BaNdBi₆ (Fm3̄m) was studied in r2SCAN+rVV10, where its E_form equals -0.53 eV atom⁻¹.

MgHfCr₄Ga₂ (P4/mmm) was studied in r2SCAN+rVV10, where its E_form equals -0.12 eV atom⁻¹.

Sc₂SnB₂ (P6̄m2) was studied in r²SCAN, where its E_form equals -0.75 eV atom⁻¹.

HgGeTeO₆ (P312) was studied in r²SCAN, where its E_form equals -1.17 eV atom⁻¹.

TlPbTeI (Cmc2₁) was studied in r2SCAN+rVV10, where its E_form equals -0.57 eV atom⁻¹.

Within r2SCAN+rVV10, Sn₅Sb₄Te₃ (P3m1) (non-spin-polarized) is found to have an E_form of -0.11 eV atom⁻¹.

Within r²SCAN, Li₃Ag₄In (Im3̄m) is found to have an E_form of -0.18 eV atom⁻¹.

LiHf₂Re (Fm3̄m) was studied in r²SCAN, where its E_form equals -0.19 eV atom⁻¹.

KLiZnO₂ (C2/m) was studied in r²SCAN, where its E_form equals -1.71 eV atom⁻¹.

NaCaBi (P6₃/mmc) was studied in r²SCAN, where its E_form equals -0.83 eV atom⁻¹.

La₂O₂BrCl (P4mm) was studied in r²SCAN, where its E_form equals -3.40 eV atom⁻¹.

Li₃CaTaO₅ (Cm) was studied in r²SCAN, where its E_form equals -2.78 eV atom⁻¹.

CaSiC (Cmcm) was studied in r2SCAN+rVV10, where its E_form equals -0.23 eV atom⁻¹.

LiPdGa₂ (Fm3̄m) was studied in r²SCAN, where its E_form equals -0.52 eV atom⁻¹.

Within r²SCAN, Rb₂WO₄ (Fd3̄m) is found to have an E_form of -2.31 eV atom⁻¹.

SnGeTe₂ (R3m) was studied in r2SCAN+rVV10, where its E_form equals -0.15 eV atom⁻¹.

LiCdVO₄ (Cmcm) was studied in r²SCAN, where its E_form equals -2.24 eV atom⁻¹.

Within r2SCAN+rVV10, SrSbSe₂Br (P2₁2₁2₁) is found to have an E_form of -1.24 eV atom⁻¹.

WMo2Te6 (P-6m2) was studied in HSE06+D3, where its E_form equals -0.25 eV atom⁻¹.

Within GGA-PBE, HfSe (P6̄m2) is found to have an E_form of -1.16 eV atom⁻¹.

PoO₂ (P3̄m1) was studied in r2SCAN+D4, where its E_form equals -0.78 eV atom⁻¹. In experiments on PoO2 (cubic, Fm-3m), the formation enthalpy is -252 kJ/mol, or -0.871 eV/atom (298.15 K).

Within r2SCAN+rVV10, Hg₂GeSe₄ (I4̄2m) is found to have an E_form of -0.27 eV atom⁻¹.

Within r2SCAN+rVV10, BeAs2 (I4122) is found to have an E_form of 0.01 eV atom⁻¹.

BaPdF₄ (I4/mcm) was studied in r²SCAN, where its E_form equals -2.82 eV atom⁻¹.